Simulation summary

According to r2SCAN+rVV10, H2O2 on an otherwise clean Al(111) surface (coverage 0.91 per nm², reacted: split into OH2 (on Al) and O (on Al), 1 O-O and 1 O-H bonds opened and 1 O-H bond formed) has an adsorbate-induced work function change of -0.74 eV.